Computed values

PET-MAD-S 1.6 (machine-learned potential) gives Cd$_2$SrAs$_2$ (#164) an atomic volume of 25.8 Å^3/atom.